First-principles data

compound & system & method & remark & result \\
\hline
wurtzite cadmium selenide & Mn interstitial & DD-RSH-CAM & this charge state isn't settled & d_NN(Mn–Se) at q = +2 2.75 Å \\
monoclinic arsenic triselenide & Mn interstitial & r2SCAN+rVV10 & - & d_NN(Mn–Se) at q = +2 2.63 Å; d_NN(Mn–Se) at q = -1 2.42 Å; d_NN(Mn–Se) at q = -2 2.42 Å \\